Simulation summary

- amorphous InGaZnO4 of low density (5.53 g/cm³), Zn atom (neighbours O at 1.89, 1.93, 1.94 and 2.19 Å; nearest metal Ga at 2.77 Å; 2.83 Å from the defect) at an O vacancy (charge +2; the missing O was bonded to 1 In, 2 Ga and 1 Zn; nearest metals Ga at 2.1 Å, Ga at 2.2 Å, In at 2.5 Å, Zn at 2.8 Å and Ga at 3.7 Å): HSE06 on r2SCAN geometries (remark: such values missed their lab check; a learned potential made the glass) zinc-67 quadrupolar coupling C_Q 33.1 MHz, EFG asymmetry parameter η 0.51
- cleavage of the Si–O bond by aqueous OH⁻ in the Si(OH)₃-OSi(OH)₃ cluster model of SiO₂, 3 extra explicit H2O, [etchant] = 1 M, associative pathway: LC-ωPBE-D3(BJ)/SMD//B3LYP-D4 (remark: this method missed its lab check) Gibbs free energy barrier at 25 °C (largest rise from the reactants or any preceding minimum) 45.3 kJ mol⁻¹, log10 of the pseudo-first-order Eyring rate constant per bond in s⁻¹ at 25 °C and 1 mol/L etchant 4.8